Calculated properties

At the ωB97M-V//ωB97X-D3(BJ) level, the gas-phase dissociation MoO2ClI → MoOClI + O (remark: not checked against measurements; unsure, as CCSD(T) disagrees) shows a D_0 of 5.70 eV.

At the r2SCAN-D4//ωB97X-D3(BJ) level, the gas-phase dissociation ZrCpCl3 → ZrCpCl2 + Cl (remark: not checked against measurements) shows a D_0 of 4.75 eV.

According to B2GP-PLYP-D3(BJ)//ωB97X-D3(BJ), the gas-phase dissociation GeMe3(OPh) → GeMe3 + OPh (remark: not checked against measurements; spin-contaminated) has a D_0 of 3.61 eV.

According to B2GP-PLYP-D3(BJ)//ωB97X-D3(BJ), the dissociation of HfH3Cl into HfH3 and Cl in the gas phase (remark: not checked against measurements) has a D_0 of 5.64 eV.

According to ωB97M-V//ωB97X-D3(BJ), the gas-phase dissociation InMe2(CH2SiMe3) → InMe2 + CH2SiMe3 (remark: not checked against measurements) has a D_0 of 2.81 eV.

At the B2GP-PLYP-D3(BJ)//ωB97X-D3(BJ) level, the gas-phase dissociation Ir(NMe2)2 → Ir(NMe2) + NMe2 (remark: not checked against measurements) shows a D_0 of 3.53 eV.

At the ωB97M-V//ωB97X-D3(BJ) level, the gas-phase dissociation 1-C4H8 → CH2CHCH2CH2 + H (parent molecule: 1-butene) (remark: not checked against measurements) shows a D_0 of 4.29 eV.

At the B2GP-PLYP-D3(BJ)//ωB97X-D3(BJ) level, the gas-phase dissociation Ta(NMe2) → Ta + NMe2 (remark: not checked against measurements; spin-contaminated; an atom's spin-orbit lowering may be too small) shows a D_0 of 3.61 eV.

According to CCSD(T)//ωB97X-D3(BJ), the gas-phase dissociation SiCl2(OMe2) → SiCl(OMe2) + Cl (remark: not checked against measurements) has a D_0 of 4.41 eV.

At the PBE0-D3(BJ)//ωB97X-D3(BJ) level, the dissociation of Ga(SiCl3)Cl2 into Ga(SiCl3)Cl and Cl in the gas phase (remark: not checked against measurements) shows a D_0 of 4.13 eV.

At the ωB97M-V//ωB97X-D3(BJ) level, the dissociation of RhF5 into RhF4 and F in the gas phase (remark: not checked against measurements) shows a D_0 of 1.38 eV.

According to r2SCAN-D4//ωB97X-D3(BJ), the gas-phase dissociation ZrPhCl3 → ZrPhCl2 + Cl (remark: not checked against measurements) has a D_0 of 5.13 eV.

At the B2GP-PLYP-D3(BJ)//ωB97X-D3(BJ) level, the gas-phase dissociation acnac → CH3CCHC(O)CH3 + NMe (parent molecule: the neutral radical of the 4-methylamino-3-penten-2-onato ligand) (remark: not checked against measurements) shows a D_0 of 3.93 eV.

At the CCSD(T)//ωB97X-D3(BJ) level, the gas-phase dissociation TaMeCl2 → TaMeCl + Cl (remark: not checked against measurements; a ground state's spin is unsure) shows a D_0 of 5.09 eV.

According to CCSD(T)//ωB97X-D3(BJ), the dissociation of AsFCl2 into AsCl2 and F in the gas phase (remark: not checked against measurements) has a D_0 of 4.56 eV.

At the ωB97M-V//ωB97X-D3(BJ) level, the gas-phase dissociation SiH3(OEt) → SiH3 + OEt (remark: not checked against measurements; a structure keeps a stray imaginary mode) shows a D_0 of 4.67 eV.

According to CCSD(T)//ωB97X-D3(BJ), the loss of CO from MnBr(CO) to give MnBr in the gas phase (remark: not checked against measurements; spin-contaminated) has a D_0 of 0.38 eV.

According to CCSD(T)//ωB97X-D3(BJ), the gas-phase dissociation CoF2(OH) → CoF(OH) + F (remark: not checked against measurements) has a D_0 of 3.34 eV.

At the PBE0-D3(BJ)//ωB97X-D3(BJ) level, the gas-phase dissociation dioxane → C4H7O2 (SMILES [CH]1COCCO1) + H (parent molecule: 1,4-dioxane) (remark: not checked against measurements) shows a D_0 of 3.92 eV.

According to r2SCAN-D4//ωB97X-D3(BJ), the dissociation of AlHF2 into AlF2 and H in the gas phase (remark: not checked against measurements) has a D_0 of 3.46 eV.

According to B2GP-PLYP-D3(BJ)//ωB97X-D3(BJ), the gas-phase dissociation Ir(allyl)(CO)3 → Ir(allyl)(CO)2 + CO (remark: not checked against measurements) has a D_0 of 0.91 eV.

At the ωB97M-V//ωB97X-D3(BJ) level, the dissociation of ZrCl3I into ZrCl3 and I in the gas phase (remark: not checked against measurements) shows a D_0 of 3.25 eV.

According to B2GP-PLYP-D3(BJ)//ωB97X-D3(BJ), the dissociation of BH(NH2) into B(NH2) and H in the gas phase (remark: not checked against measurements) has a D_0 of 3.02 eV.

According to PBE0-D3(BJ)//ωB97X-D3(BJ), the gas-phase dissociation AlH(NiPr2) → Al(NiPr2) + H (remark: not checked against measurements) has a D_0 of 1.76 eV.